With BLYP, we obtain for an Ir3Se2Te4(100) slab (C2/m, no. 12) (9.7 Å thick film) (remark: doubtful: it includes the strain energy of another functional's geometry) a γ_surf of 0.52 J/m².
With r2SCAN+D3(BJ), we obtain for Cu2HgSiS3Se (Cm, no. 8) a ΔHf of -0.50 eV atom⁻¹.
Calculations on Sn3Ge3Si (P1, no. 1) with HSE12s yield a density of states N(E) averaged over approximately EF ± 0.4 eV of 0.053 states/eV per atom.
With r2SCAN+rVV10, we obtain for a hafnium substitutional on bismuth in eulytite (bismuth orthosilicate) (1/8 substitution) a total magnetization of the cell of 1 μB and a maximum site-projected spin moment of 0.060 μB.
With HSE06 hybrid DFT, we obtain for Y2C3N6 (R-3c, no. 167) a calculated Eg of 5.27 eV.
Calculations on an iridium substitutional on magnesium in CaIrO3-type magnesium metasilicate (1/6 substitution) with DFT-LDA (remark: doubtful: it includes the strain energy of another functional's geometry) yield an energy of substitution of 9.06 eV.
Calculations on Al substituting for B in BaPt4B4 (I4/m) (1 in 12) with HSE06 hybrid DFT yield a density of states N(E) averaged over approximately EF ± 0.4 eV of 0.196 states/eV per atom.
Calculations on LiTlZnSe2 (C2/m) with MACE-MPA-0 (machine-learned potential) yield a bulk modulus of 21 GPa.